DFT results

An ordered monolayer of the thiol C11H24OS (R-SH → RS* + H*, R = 11-hydroxyundecyl, H* on a surface anion) on clean rutile TiO₂(110) (Γ = 5.23 molecules nm⁻², 2/cell) was studied in rev-vdW-DF2 (remark: not checked against measurements; sensitive to the slab's thickness; not every molecule is bonded to the surface; protons moved, so the layer isn't quite the equation's product), where its reaction energy per molecule relative to the uncoated surface and gas-phase molecules (negative = favorable) equals -1.57 eV and its monolayer formation energy per unit area from the uncoated surface and the gas (negative if favourable) equals -8.2 eV/nm². Within r²SCAN+rVV10 on rev-vdW-DF2 geometries, an ordered monolayer of the aminosilane C22H49NSi (O-H* + R-SiMe2(NMe2) → O-SiMe2R* + HNMe2, R = octadecyl) on hydroxylated α-Al₂O₃(1-102) with 4.1 terminal and 4.1 bridging OH per nm² (Γ = 2.05 molecules nm⁻², 1/cell) (remark: not checked against measurements) is found to have a reaction energy per molecule relative to the uncoated surface and gas-phase molecules (negative = favorable) of -2.42 eV. An ordered monolayer of the carboxylic acid C7H6O2 (R-COOH → RCOO* + H*, R = phenyl, H* on a surface anion) on pristine (10-10) face of GaN (Γ = 4.06 molecules nm⁻², 2/cell) was studied in BEEF-vdW on rev-vdW-DF2 geometries (remark: not checked against measurements), where its reaction energy per molecule relative to the uncoated surface and gas-phase molecules (negative = favorable) equals -3.12 eV. An ordered monolayer of the thiol C11H25NS (R-SH → RS* + ½ H2, R = 11-aminoundecyl) on bare (111)-oriented nickel surface (Γ = 4.81 molecules nm⁻², 1/cell) was studied in optB88-vdW on rev-vdW-DF2 geometries (remark: not checked against measurements), where its reaction energy per molecule relative to the uncoated surface and gas-phase molecules (negative = favorable) equals -2.93 eV. Within r²SCAN+rVV10 on rev-vdW-DF2 geometries, an ordered monolayer of the phosphonic acid C12H27O3P (R-PO(OH)2 → RPO3H* + ½ H2, R = dodecyl) on bare (0001)-oriented ruthenium surface (Γ = 4.54 molecules nm⁻², 2/cell) (remark: not checked against measurements) is found to have a reaction energy per molecule relative to the uncoated surface and gas-phase molecules (negative = favorable) of -3.38 eV and a φ (uncoated substrate) of 5.16 eV. An ordered monolayer of C6H6O (R-OH → RO* + H*, R = phenyl, H* on a surface anion) on bare rutile SnO2(110) (4.66 molecules per nm², 2 per cell) was studied in rev-vdW-DF2 (remark: not checked against measurements; sensitive to the slab's thickness), where its reaction energy per molecule relative to the uncoated surface and gas-phase molecules (negative = favorable) equals -1.71 eV and its monolayer formation energy per unit area from the uncoated surface and the gas (negative if favourable) equals -8.0 eV/nm². Within BEEF-vdW on rev-vdW-DF2 geometries, an ordered monolayer of the phosphonic acid C10H6F17O3P (R-PO(OH)2 → RPO3* + H2, R = 1H,1H,2H,2H-perfluorodecyl) on bare (111)-oriented gold surface (Γ = 3.43 molecules nm⁻², 1/cell) (remark: not checked against measurements; without the herringbone reconstruction) is found to have a reaction energy per molecule relative to the uncoated surface and gas-phase molecules (negative = favorable) of 0.77 eV and a φ (uncoated substrate) of 5.37 eV. Within optB88-vdW on rev-vdW-DF2 geometries, an ordered monolayer of the phosphonic acid C4H11O3P (R-PO(OH)2 → RPO3H* + ½ H2, R = butyl) on bare (111)-oriented palladium surface (Γ = 5.09 molecules nm⁻², 1/cell) (remark: not checked against measurements; r2SCAN+rVV10's magnetism here may be an artefact) is found to have a reaction energy per molecule relative to the uncoated surface and gas-phase molecules (negative = favorable) of -1.36 eV.